Calculated properties

magnesium monoxide (MgO), Ni incorporated on the Mg sublattice, charge -1, spin 1/2, about D2h symmetry by r2SCAN on HSE06 geometries => net spin on all the Mg atoms 0.00 electrons, net spin on all the Ni atoms 0.93 electrons, net spin on all the O atoms 0.07 electrons